Computed values

When unstrained BaTiO3 (tetragonal, P4mm) is measured, the smallest direct gap is 3.05 eV (single crystal, 298 K, from k^2 extrapolation, optical absorption edge). We ran DFT-LDA on BaTiO3 (space group Amm2) (+3% equibiaxial strain in (001), other strain components zero) and found that its theoretical smallest direct gap is 2.501 eV.